At the r²SCAN+rVV10 level, xenotime YPO4 in I41/amd shows an enthalpy of formation of -3.4 eV/atom.

According to HSE06 hybrid DFT, Cu3GaIr4Os2Ta2S16 in I-42m has an enthalpy of formation of -0.6 eV/atom.

At the r2SCAN meta-GGA level, Mg2V3S5 in P-6m2 shows an enthalpy of formation of -1.4 eV/atom.

According to r²SCAN+D4, CdSb4Te4 in P-3m1 has an enthalpy of formation of -0.2 eV/atom.

At the r2SCAN meta-GGA level, LaCoGe in P4/nmm (no spin) shows an enthalpy of formation of -0.5 eV/atom.

At the r²SCAN+D4 level, hexagonal Ge2Sb2Te5 shows an enthalpy of formation of -0.1 eV/atom. Experimentally, it has a formation enthalpy of -96.16 kJ/mol (layered tetradymite-like, 298 K, silver-saturated, extrapolated from 455-505 K, EMF of galvanic cells).

According to r2SCAN meta-GGA, Mn2Co4Ga in R-3m has an enthalpy of formation of -0.2 eV/atom.

At the r²SCAN+rVV10 level, BaSrGa2Se5 in Pbca shows an enthalpy of formation of -1.5 eV/atom.

According to r2SCAN meta-GGA, Co8BeAl5 in Cmmm has an enthalpy of formation of -0.4 eV/atom.

According to r²SCAN+rVV10, AuGaTiS4 in P21/c has an enthalpy of formation of -0.9 eV/atom.

According to r2SCAN meta-GGA, InZr3N5 in C2/m has an enthalpy of formation of -1.4 eV/atom.

At the r2SCAN meta-GGA level, LiSc2VN4 in P-1 (spin polarization neglected) shows an enthalpy of formation of -1.5 eV/atom.

At the r2SCAN meta-GGA level, PtCd4 in Im-3m (spin polarization neglected) shows an enthalpy of formation of -0.3 eV/atom.

At the r2SCAN meta-GGA level, ErCoGe in P4/nmm shows an enthalpy of formation of -0.7 eV/atom.

According to r2SCAN meta-GGA, ScW4B in Pmmn has an enthalpy of formation of -0.2 eV/atom.

At the r²SCAN+rVV10 level, Mg3TeO5 in P21/m shows an enthalpy of formation of -2.4 eV/atom.

According to r²SCAN+rVV10, HfZrSn2O6 in P21/m has an enthalpy of formation of -2.7 eV/atom.

At the r²SCAN+U level, CuNiCoFeO4 in Cm shows an enthalpy of formation of -1.2 eV/atom.

According to r²SCAN+rVV10, Be(PF6)F in R-3 has an enthalpy of formation of -3.0 eV/atom.

According to r²SCAN+rVV10, Mn2InTiTe5 in Cmcm has an enthalpy of formation of -0.5 eV/atom.

At the r2SCAN meta-GGA level, LiBe3BO5 in Pmn21 shows an enthalpy of formation of -2.8 eV/atom.

According to r2SCAN meta-GGA, PbNiF6 in Fm-3m has an enthalpy of formation of -2.1 eV/atom.

At the SCAN level, KNH2 in P21/m shows an enthalpy of formation of -0.4 eV/atom. Experiment gives it a formation enthalpy of -28.25 kcal/mol (298 K).

At the r2SCAN meta-GGA level, BaCa2O3 in P-3m1 shows an enthalpy of formation of -3.0 eV/atom.